Calculated properties

Compound; Space group; Case; Method; Remark; Result
CoPtPd2Si5; P3m1; -; HSEsol; -; mean density of states in a window of roughly ±0.2 eV centred on EF 0.285 states/eV per atom
Sn3Pd4Hf; R-3m; -; r2SCAN meta-GGA; -; mean density of states in a window of roughly ±0.2 eV centred on EF 0.407 states/eV per atom
AgTl2Sb; Amm2; under an applied pressure of 2 GPa; DFT (PBEsol); -; "mean density of states in a window of roughly ±0.2 eV centred on EF 0.339 states/eV per atom; mean carrier speed at the Fermi energy 8.346 10⁵ m/s"
Sc2HfNiCu2Al3; Amm2; +2.4% biaxial strain in the (001) plane; MS-PBEl; -; mean density of states in a window of roughly ±0.2 eV centred on EF 0.624 states/eV per atom
Au4AgBa2Sb3; P-4m2; ε_[110] = +2.25%, uniaxial; MVS; -; mean density of states in a window of roughly ±0.2 eV centred on EF 0.258 states/eV per atom
Ba3N2; P-3m1; -; r²SCAN+D3(BJ)-ATM; -; mean density of states in a window of roughly ±0.2 eV centred on EF 0.585 states/eV per atom
Al2V3; P4/mbm; under an applied pressure of 10 GPa; DFT (PBEsol); -; mean density of states in a window of roughly ±0.2 eV centred on EF 0.514 states/eV per atom
Ga2Au2Sr; P4/nmm; under an applied pressure of 2 GPa; HSE06 hybrid DFT; -; mean density of states in a window of roughly ±0.2 eV centred on EF 0.368 states/eV per atom
CuFeBi; P4/nmm; -; HSE06 hybrid DFT; -; "mean density of states in a window of roughly ±0.2 eV centred on EF 0.255 states/eV per atom; spin polarisation near the Fermi level 3.27 %; maximum local spin moment 3.089 Bohr magnetons"
InSc2Se; R3m; -; MS1; -; "mean density of states in a window of roughly ±0.2 eV centred on EF 0.618 states/eV per atom; mean carrier speed at the Fermi energy 3.565 10⁵ m/s"
NbTi2S3Te3; P3m1; -; SOGGA; doubtful; mean density of states in a window of roughly ±0.2 eV centred on EF 0.665 states/eV per atom
Ge4SiC; P3m1; under an applied pressure of 5 GPa; DFT (PBEsol); -; mean density of states in a window of roughly ±0.2 eV centred on EF 0.186 states/eV per atom
Al3Ru2; I4/mmm; under an applied pressure of 7.5 GPa; BEEF-vdW; -; mean density of states in a window of roughly ±0.2 eV centred on EF 0.250 states/eV per atom
SnIrCoMg; F-43m; cell parameters taken from MgRuIrSn; optB88-vdW; -; "mean density of states in a window of roughly ±0.2 eV centred on EF 0.514 states/eV per atom; mean carrier speed at the Fermi energy 4.211 10⁵ m/s; spin polarisation near the Fermi level 39.63 %; maximum local spin moment 0.544 Bohr magnetons"
WPd6Ga; P4/mmm; -1% biaxial strain in the (100) plane; DFT (PBEsol); -; "mean density of states in a window of roughly ±0.2 eV centred on EF 0.689 states/eV per atom; energy difference ΔE with respect to the unstrained lattice 2.820 meV atom⁻¹; mean in-plane stress σ∥ (positive = tensile) -2.988 GPa"
Sn2Si4GeC; Pm; at 1.5 GPa; DFT (PBEsol); -; mean density of states in a window of roughly ±0.2 eV centred on EF 0.133 states/eV per atom
Ni2CoFe; I4/mmm; (001)-plane biaxial strain: +1.2%; AM05; -; "mean density of states in a window of roughly ±0.2 eV centred on EF 0.792 states/eV per atom; mean carrier speed at the Fermi energy 2.975 10⁵ m/s; spin polarisation near the Fermi level -61.10 %; maximum local spin moment 2.713 Bohr magnetons"
PbCd3Te4; Pm-3m; -; rSCAN; -; mean density of states in a window of roughly ±0.2 eV centred on EF 0.218 states/eV per atom
Al2Cu3AgIr2; R3m; (0001)-plane biaxial strain: -1%; r2SCAN meta-GGA; -; "mean density of states in a window of roughly ±0.2 eV centred on EF 0.405 states/eV per atom; energy difference ΔE with respect to the unstrained lattice 3.506 meV atom⁻¹; mean in-plane stress σ∥ (positive = tensile) -4.014 GPa"
Cu4Ni3Co; P4mm; -; revTPSS; -; "mean density of states in a window of roughly ±0.2 eV centred on EF 0.717 states/eV per atom; spin polarisation near the Fermi level -51.72 %; maximum local spin moment 1.744 Bohr magnetons"
In3Pd; Pmmn; -; DFT (PBEsol); doubtful: the k-mesh, or the interpolation on it, may be too coarse; mean density of states in a window of roughly ±0.2 eV centred on EF 0.403 states/eV per atom
ordered Sr0.5Ca0.5MgAg2; Pmm2; (010)-plane biaxial strain: -1.2%; HSE06 hybrid DFT; -; mean density of states in a window of roughly ±0.2 eV centred on EF 0.384 states/eV per atom
ScPt2Hg; P4/mmm; -; DFT-LDA; -; "mean density of states in a window of roughly ±0.2 eV centred on EF 0.525 states/eV per atom; mean carrier speed at the Fermi energy 4.727 10⁵ m/s"
Al5N3As2; Cm; -; SOGGA; -; mean density of states in a window of roughly ±0.2 eV centred on EF 0.110 states/eV per atom
Zr2Ge; P4/nmm; -; HSE06 hybrid DFT; -; mean density of states in a window of roughly ±0.2 eV centred on EF 0.510 states/eV per atom
CuIrMoW; Pmm2; under an applied pressure of 5 GPa; r2SCAN meta-GGA; -; "mean density of states in a window of roughly ±0.2 eV centred on EF 0.626 states/eV per atom; mean carrier speed at the Fermi energy 4.357 10⁵ m/s"
Ru3Ti5; P4/mmm; (100) plane strained biaxially by +2.4%, remaining dimensions unchanged; HSE12s; -; mean density of states in a window of roughly ±0.2 eV centred on EF 0.604 states/eV per atom
ordered Ga0.5Al0.5Ni; Fm-3m; -; HSE06 hybrid DFT; -; "mean density of states in a window of roughly ±0.2 eV centred on EF 0.296 states/eV per atom; mean carrier speed at the Fermi energy 10.29 10⁵ m/s"
RuZn7; Fm-3m; +2% uniaxial strain along [001], other dimensions held; r2SCAN meta-GGA; -; "mean density of states in a window of roughly ±0.2 eV centred on EF 0.475 states/eV per atom; longitudinal stress in uniaxial tension (+) or compression (−) 3.431 GPa"
Cd3N2; R-3c; -; DFT-LDA; -; mean density of states in a window of roughly ±0.2 eV centred on EF 0.127 states/eV per atom
Ni2Co3Pd2; R3m; -; r2SCAN meta-GGA; -; "mean density of states in a window of roughly ±0.2 eV centred on EF 1.059 states/eV per atom; spin polarisation near the Fermi level -72.67 %; maximum local spin moment 2.083 Bohr magnetons"
Mo2VS4; C2/m; uniaxial [001] strain of +2.4%, laterally clamped; r2SCAN meta-GGA; -; "mean density of states in a window of roughly ±0.2 eV centred on EF 0.325 states/eV per atom; spin polarisation near the Fermi level 32.92 %; maximum local spin moment 1.965 Bohr magnetons"